First-principles data

When the gas-phase ligand exchange TaHF4 + BH3 → TaH2F3 + BH2F is calculated with ωB97X-D3(BJ), the ΔS_rxn at 298 K and 1 bar is 14.2 J/(mol K) and the zero-point energy correction to the reaction enthalpy is 3.7 kJ/mol.

We ran r2SCAN on F at the coincidence interface between Ru(0001) and β-Si3N4(0001) (one solute atom per 1.58 nm², matched at 25:3 surface cells, rotated by 30°, Si3N4 strained by 2.6% and 2.6%) (remark: not checked against measurements; an idealized interface, with no sites tried inside the Si3N4) and found that its min E_seg vs. substitutional solute in bulk Ru (E_seg < 0: segregation favored) is -4.28 eV.

We ran r2SCAN on HSE06 geometries on Ni_i in α-alumina (charge +3, spin 1/2, about Ci symmetry, nucleus: O with 4 Al at 1.89 to 2.09 Å and 1 Ni at 1.98 Å, 1.98 Å from the atom with the most spin, mean of 2 alike) and found that its nuclear quadrupole coupling constant of ¹⁷O is 2.36 MHz and its ∫(ρ↑ − ρ↓) dV over the atom's Voronoi cell is 0.117 electrons.

When the band of the bend of OH bonded to two Zn (the higher in wavenumber of 2 such; one mode per cell) at the reacting site before the step O-H* + O-ZnEt* → (O)2Zn* + C2H6 (earlier: ZnEt2 binds at O-H and loses Et as C2H6) on InGaZnO4 (amorphous, surface OH: 6.9 nm⁻²) (1.2 nm² cell) is calculated with PBEsol (remark: not checked against measurements; one small patch, and a learned potential made the glass), the surface-normal component of the infrared intensity per cell is 0.2 km/mol.

When C-on-Si substitution near the SiO2/4H-SiC interface in polar-face model 3 (0.8 Å into the 4H-SiC from interface 1, the Si face, (0001), of 4H-SiC against SiO2, at a site bonded to 3 C + 1 O) is calculated with HSE06 (remark: one site in one model; this method missed its lab check), the E_opt(-1 → -2) above E_V of 4H-SiC is 3.48 eV, the reorganisation energy released in charge state -2 after vertical charge transition from -1 is 0.47 eV, the E_opt(-2 → -1) above E_V of 4H-SiC is 2.28 eV, the reorganisation energy released in charge state -1 after vertical charge transition from -2 is 0.73 eV and the ΔQ between the relaxed geometries of charge states -1 and -2 is 1.2 amu^½ Å.

We ran r2SCAN on the (21-31) twin in hcp Ru with S atoms at the boundary (interstitial, 1.07 solute atoms per nm²) and found that its shortest S-Ru contact is 2.21 angstrom, its Bader charge q_B of the S impurity is -0.57 e and its GB expansion along the plane normal, referenced to the clean GB is 0.10 angstrom.

We ran RPBE//r2SCAN+rVV10 on the reaction B-N-H* + AlMe3 → B-N-AlMe2* + CH4 (next cycle's ligand exchange; following N-H* + BCl3 → N-BCl2* + HCl and then N-BCl2* + NH3 → N-BCl(NH2)* + HCl and then N-BCl(NH2)* + NH3 → N-B(NH2)2* + HCl; the grafted B is bonded to one NH of the surface) on (0001) face of β-Si3N4 bearing 6.0 NH2 and 6.0 NH per 100 Å² (1.50 nm² cell) (remark: not checked against measurements) and found that its reactant adsorption energy (negative if bound) is -0.53 eV, its reaction energy from separated reactants to separated products is -0.91 eV, its E_rxn at the preferred site among those considered (non-interacting reactants to non-interacting products) is -1.18 eV, its reaction energy from isolated reactants to adsorbed products (before desorption) is -0.86 eV and its volatile by-product desorption energy is -0.05 eV.

When the C_O–Ga_In center in c-indium oxide (in its lowest form at each charge) is calculated with DD-r2SCAN (remark: the supercell may bias an open shell's anisotropy; not checked against measurements), the minimum dE_f/dε over defect orientations for biaxial tensile strain in the (001) plane, q = +3, E_F at the VBM is -224 meV/%, the maximum dE_f/dε over defect orientations for biaxial tensile strain in the (001) plane, q = +3, E_F at the VBM is 5 meV/%, the strain derivative of the defect formation energy for uniaxial stress along [110] (tensile strain positive), charge state +3, E_F at the VBM, minimum over defect orientations is -107 meV/% and the max ∂E_form/∂ε for [110] uniaxial stress, tension positive, maximum taken over orientations, charge state q = +3, ε_F = VBM is 39 meV/%.

We ran PBEsol on Nd/Al co-doped CaTiO3 perovskite (2 Nd replacing Ca and 2 Al replacing Ti per 8 f.u.) (one quasi-random cell, stress-free, space group Pm, pseudocubic axes a ≤ b ≤ c, single domain at 0 K and fixed strain) (remark: the same calculation in r2SCAN+rVV10 missed its lab check; the perovskite cell's tilts and polarity may come from its cation order; a very soft mode makes the permittivity uncertain along one axis; functionals disagree over twofold along one direction; the cell is polar, so this may be a frozen ferroelectric's response; r2SCAN+rVV10 overestimates undoped CaTiO3's permittivity) and found that its directionally averaged static relative permittivity ε_r is 162, its static k-value in the a direction is 320, its total (electronic + ionic) dielectric constant along b is 69.3 and its static relative permittivity along the c axis is 96.6.

When an O atom (bonded to 2 In and 2 Zn at 1.95 to 2.39 Å) in amorphous indium gallium zinc oxide with an atomic ratio of In:Ga:Zn = 3:1:1 (defect-free, quenched sample 8) is calculated with HSE06 on r2SCAN geometries (remark: such values missed their lab check; a learned potential made the glass; the sign means little, as η is near 1), the ¹⁷O quadrupole coupling C_Q (eQV_zz/h) is 3.62 MHz.

When outward diffusion of F at the Co/Si-terminated CoSi2(110) surface (1.2 F atoms/nm², from its most stable site up to 2.15 Å deep to that on the surface) is calculated with rev-vdW-DF2 (remark: not checked against measurements), the overall barrier height excluding zero-point energy is 0.24 eV, the ZPE correction to the activation energy is -0.02 eV and the pre-exponential factor at 300 °C is 5e+12 s⁻¹.

We ran HSE06 ΔSCF on r2SCAN geometries on the Sc_Hf–Cu_i center in baddeleyite-type hafnium oxide (charge -2, atom: O with 1 Cu at 2.00 Å, 2 Hf at 2.11 to 2.12 Å, 1 Sc at 2.12 Å and 1 O at 2.55 Å, 2.0 Å from the defect) (remark: such values missed their lab check) and found that its oxygen 1s core-electron binding energy minus its value at the same site in the defect-free lattice is -0.86 eV and its O 1s core-level binding energy shift relative to the average over O sites in the perfect crystal is -1.12 eV.

We ran r2SCAN on an O atom (bonded to 3 Ga; 2.55 Å from the defect) at an O vacancy holding one H (charge +1; as H on metal; the missing O was bonded to 3 Ga; nearest metals Ga at 2.0 Å, Ga at 2.1 Å, Ga at 2.2 Å, In at 3.5 Å and In at 3.7 Å) in amorphous InGaO_x (In/Ga = 1/5) (remark: such values missed their lab check; a learned potential made the glass) and found that its ¹⁷O quadrupole coupling C_Q (eQV_zz/h) is 4.68 MHz and its quadrupole asymmetry parameter η is 0.60.

When the band of the Mo-N stretch of NH2 bonded to Mo (mixed with the motion of the slab's own bonds; one mode per cell) at the reacting site after the step O-MoOCl3* + NH3 → O-MoOCl2(NH2)* + HCl (earlier: MoOCl4 binds at O-H and loses Cl as HCl) on α-cristobalite SiO2(101) with a single-silanol density of 4.9 nm⁻² (1.6 nm² cell) is calculated with PBEsol (remark: not checked against measurements; the product may have lower forms; less sure, as it couples to atoms that were held), the surface-normal component of the infrared intensity per cell is 0.1 km/mol.

When a free-standing 0.21 nm thick (110) film of OsSi [Pm-3m] (1 atomic layer) is calculated with RPBE on rescaled r2SCAN geometries (remark: not checked against measurements), the per-atom excess energy E_exc vs. bulk (0 K) is 1.510 eV/atom and the excess energy normalized by the nominal surface area at 0 K is 1.94 J m-2.

We ran r2SCAN+rVV10 on an N atom (in C8H20N2OTa; bonded to 2 C and Ta) of the adsorbed product of the step O-Ta(NtBu)(NEt2)2* + H2O → O-Ta(NtBu)(NEt2)(OH)* + HNEt2 (earlier: Ta(NtBu)(NEt2)3 binds at O-H and loses NEt2 as HNEt2) on hydroxyl-terminated hexagonal La2O3(0001) with a surface OH density of 10.0 nm⁻² (coverage 0.83 per nm²) (remark: one of several forms of this termination; the surface is metastable, as it has a lower form; the product may have lower forms) and found that its min. N-C bond distance is 1.45 angstrom, its N-C bond length (max) is 1.46 angstrom, its r(N-Ta) is 2.03 angstrom and its z − z(top heavy atom of the adsorbate-free surface) is 2.6 angstrom.

We ran r2SCAN on the Vac_Ge–H_i center in α-quartz germanium dioxide [P3_121] (charge 0, C1 symmetry, atom: the defect's H, with 1 O as neighbours) and found that its Einstein frequency along the stiffest axis (all other atoms fixed) is 3554 cm^-1, its second-highest vibrational wavenumber from the single-atom partial Hessian (all other atoms frozen) is 860 cm^-1 and its lowest vibrational wavenumber from the single-atom partial Hessian (all other atoms frozen) is 514 cm^-1.

When O-site N in amorphous Ga-Zn mixed oxide ([Ga]:[Zn] = 1:2) (at an O site originally bonded to Ga at 1.86 Å, Ga at 1.88 Å, Zn at 1.96 Å, Fermi level at the conduction band minimum, against ½N2 and ½O2) is calculated with HSE06 (remark: a learned potential made the glass; not checked against measurements, and a related check on crystals missed; a single hole may be bound too weakly; one site in one model), the formation energy in charge state 0 is 4.45 eV.

When N on O's site in wurtzite ZnO [P63mc] (neutral, 1 unpaired electron, 1e20 defects/cm³, averaged over directions) is calculated with HSE06 (partly with r2SCAN force constants) + T-matrix and Boltzmann transport (remark: the same calculation in r2SCAN missed its lab check; leaves out scattering by the defect's spin or reorientation; the change in the bonds probably reaches beyond the atoms calculated), the relative reduction in κ_ph (300 K) is 32 % and the thermal resistivity increment ΔW (300 K) is 8.7 m K/kW.

We ran r2SCAN+rVV10 on antipolar orthorhombic (Pbca) Hf0.5Zr0.5O2 with Ga on 9.38% of the cation sites and P on 9.38% of the cation sites (stress-free, one quasi-random Hf13Zr13Ga3P3O64 cell) (remark: not checked against measurements) and found that its relative energy with respect to the monoclinic phase is 151.6 meV per formula unit.

We ran RPBE on r2SCAN geometries on Hf_Ta in tantalum nitride [P-62m] (the lowest of the inequivalent sites, rich limits set by the pure elements or spontaneous vacancies, ignoring other compounds) (remark: not checked against measurements; may not be converged with the cell's size) and found that its defect formation energy of dissolved Hf, Ta-rich chemical potentials, bulk Hf reference is -1.36 eV and its defect formation energy of dissolved Hf, N-rich chemical potentials, bulk Hf reference is -3.33 eV.

We ran r2SCAN on the Al_Ga–Si_Ga center in gallium nitride (charge +1, Cs symmetry, local vibrational mode: the 4th highest of 9 found about its light atoms, mainly a stretch of N-Si) (remark: further local modes may be missing; may lie within the host's longitudinal optical band) and found that its harmonic vibrational frequency is 761 cm^-1 and its harmonic vibrational frequency with silicon-30 substituted for the defect's silicon-28 atom is 758 cm^-1.

We ran r2SCAN on r2SCAN+rVV10 geometries on a surface N atom (bonded to 5 Ti, and to B of the adsorbate; 0.1 Å above the adsorbate-free surface's top heavy atom) beside intact adsorbed BMe3 on bare TiN(100) (coverage 0.86 per nm²) and found that its Q_Bader of N (ground state) is -1.89 e and its QTAIM charge of N in the presence of the core hole, including the hole's charge is -1.55 e.

When the initial intermediate in aqueous-phase In–P bond breaking by HBr in the In(OH)2(H2O)–PH2 cluster model of InP (3 further explicit waters, etchant at 1 mol/L, its parts already together, a path on which the metal first binds the new group; at this point: with the bond whole and a new group other than water on the metal) is calculated with ωB97M-V/SMD//B3LYP-D4, the Wiberg bond order (WBO) of the indium–phosphorus bond to the leaving group is 0.90, the intrinsic atomic orbital (IAO) charge on the In center is 1.15 e, the intrinsic atomic orbital (IAO) charge of the departing phosphorus is -0.27 e and the Wiberg bond index of the newly formed In–Br bond is 0.73.

When a Se vacancy near the interface of amorphous Al2O3 on monolayer WSe2 (1.6 Å into the monolayer WSe2 from interface 1) is calculated with TASK (remark: one site in one model; one charge is only metastable; includes a wider rearrangement of the stack; the same calculation in HSE06 missed its lab check), the E_t − E_V (-1/-2, ML WSe2) is 1.87 eV.

We ran rev-vdW-DF2 on CO2 adsorbed on the Rh(100) surface and found that its ΔE_ZPE,ads is -0.02 eV, its Bader charge on the adsorbate (net) is -0.77 e, its Δφ on adsorption at 1.16 nm² per adsorbate is 0.30 eV and its highest harmonic wavenumber of the adsorbate is 1382 cm^-1.

We ran HSE06 on Sn on Si's site next to Zn on Si's site in diamond cubic Si [Fd-3m] (net spin 0 μB at charge 0 and 1 μB at charge -1) and found that its charge-state transition level (0/-) referenced to the VBM is 0.46 eV and its charge-state transition level (0/-) under the CBM is 0.68 eV.

When polar o-ZrO2 co-doped on the cation sublattice with Zn (6.25%) and Mo (6.25%) (stress-free, one quasi-random Zr28Zn2Mo2O64 cell, uniform polarization reversal with the polar and spacer layers swapping roles) is calculated with r2SCAN+rVV10, the anion switching displacement relative to the cations (mean) is 0.490 angstrom and the effective charge of an anion over its travel is -1.98 e.

We ran HSE06 on r2SCAN geometries on an O atom (bonded to 3 In and 1 Zn at 2.12 to 2.28 Å) in amorphous InZnO_x (In/Zn = 1/2) (defect-free, quenched sample 6) (remark: such values missed their lab check; a learned potential made the glass) and found that its ¹⁷O quadrupole coupling C_Q (eQV_zz/h) is -2.95 MHz.

When the reaction SiH2I2* → SiH2I* + I* on Ni-terminated δ-Ni2Si(100) (axes b < a < c) precovered with 5.7 CO per nm² (1.05 nm² cell) is calculated with harmonic transition-state theory on optB88-vdW//rev-vdW-DF2 (remark: the same calculation in rev-vdW-DF2 missed its lab check on clean surfaces' barriers; the layer rearranges into a higher form than its reference, and a lower one may exist), the log₁₀(k_−1/s⁻¹), reverse step, per site with θ = 1 for each reacting adsorbate, T = 300 °C is 2.6 and the decadic logarithm of the reactive sticking coefficient at 300 °C in the absence of blocking by the layer is 0.0.

When the reaction SiH2I2* → SiHI2* + H* on Si-terminated PtSi(011) (axes b < a < c) precovered with 3.8 CH3 per nm² (1.58 nm² cell) is calculated with r2SCAN+rVV10//rev-vdW-DF2 (remark: not checked against measurements), the ΔE_rxn (species adsorbed separately) is -1.65 eV.

We ran HSE06 at r2SCAN's lattice on N on P's site next to O on P's site in zinc-blende GaP [F-43m] (charge +1, Cs symmetry, local vibrational mode: the highest of 6, mainly a stretch of Ga-N) and found that its ω_harm (64-site cell, 1 k-point) is 557 cm^-1.